Calculated properties

## SrAg2Sn2 (space group I4/mmm)
PBE results
density of states within about 0.2 eV of the Fermi level: 0.347 states/eV per atom

## tetragonal ordered ZnSe0.5Te0.5 (space group P-4m2), neutral Te vacancy defect (v_Te), 32-atom cell, from the pure elements
PET-MAD-S 1.6 (machine-learned potential) results
formation energy: 3.2 eV